Simulation summary

NaLu(CO$_3$)$_2$ in C2/c, #15; PBE0; magnetic moment per atom: 0.00 μB/atom
RbCrMo$_2$O$_8$ in P$\bar{3}$, #147; r2SCAN+rVV10; shear modulus of elasticity: 22 GPa; E: 49 GPa
BaMgI$_4$ in I$\bar{4}$2m, #121; HSE06; computed band gap E$_g$: 4.37 eV
CsMoF$_4$ in C2, #5; r²SCAN; atomic volume: 20.9 Å³/atom
SmZnSi in P6$_3$/mmc, #194; r²SCAN (remark: 4f moments left out); magnetic moment per atom: 0.00 μB/atom
MgTiNb$_2$N$_4$ in Pnnm, #58; r²SCAN; heat of formation: -1.55 eV/atom
RbTaS3 in Cmc2_1; r²SCAN; magnetic moment per atom: 0.00 μB/atom
Na$_2$NiS$_2$ in Ibam, #72; r2SCAN+rVV10; computed band gap E$_g$: 0.37 eV
Na$_2$MnF$_5$ in P$\bar{1}$, #2; a learned potential, which relaxed it where DFT didn't; relaxed volume (MLIP only): 12.94 Å³/atom; MLIP formation energy of the MLIP-relaxed structure: -2.871 eV/atom; distance to the convex hull for the structure optimised solely with a machine-learnt potential: 62 meV per atom
LaRhPb in P$\bar{6}$2m, #189; r²SCAN; heat of formation: -0.77 eV/atom
Ca$_2$Cu$_7$S$_8$ in R$\bar{3}$m, #166, no spin; r²SCAN; heat of formation: -0.68 eV/atom
CsSn in C2/c, #15; HSE06; computed direct gap E$_g$^dir: 1.59 eV